First-principles data

MoPt₇ (space group I4/mmm), neutral Pt on the Mo site, in the platinum-rich limit, using a cell of 40 atoms | GGA-PBEsol | energy of formation: -0.73 eV
GeI₂ (space group P3̄m1) | HSE12s | theoretical Eg^dir: 2.590 eV
Ta₆FeIr (space group Pm3̄) | HSE | density of states N(E) averaged over approximately EF ± 0.4 eV: 0.391 states/eV per atom
V₃CrPt₄ (space group I4/mmm) | LDA | ΔEf: -0.49 eV atom⁻¹